Computed values

r2SCAN+rVV10 predicts that the reaction Ru(PhEt)* + H2 → RuH(PhEt·H)* on AlN(0001), with NH2 on three in four of the top Al atoms and NH3 on the rest, carrying the product of Ru(PhEt)(Et-chd) → Ru(PhEt)* + Et-chd (1.00 nm² cell) (remark: a structure isn't fully relaxed; the path runs on past a lower product; the polar slab has an unscreened field; the precursor's own reaction is doubtful) has a length of the new H-C bond in the product of 1.10 Å and a length of the new Ru-H bond in the product of 1.60 Å. r2SCAN+rVV10 predicts that the reaction O-H* + Ru(tmm)(CO)3 → O-Ru(CO)3(tmm·H)* (Ru(tmm)(CO)3 = tricarbonyl(trimethylenemethane)ruthenium) on rutile SnO₂(110) bearing 4.7 on-top (terminal) OH and 4.7 bridging OH per square nanometre (1.29 nm² of surface per supercell) (remark: other bonds change too; sensitive to the slab's thickness) has a length of the new H-C bond in the product of 1.09 Å and a length of the new Ru-O bond in the product of 2.21 Å. r2SCAN+rVV10 gives the reaction Mo(cht)(CO)2* + H2 → MoH(CO)2(cht·H)* (and then MoC9H10O2 leaves to the gas) on Si(100)-(2×1), with one H on each dimer atom, carrying the product of Mo(cht)(CO)3 → Mo(cht)(CO)2* + CO (1.18 nm² of surface per supercell) a length of the new H-C bond in the product of 1.15 Å and a length of the new Mo-H bond in the product of 1.73 Å.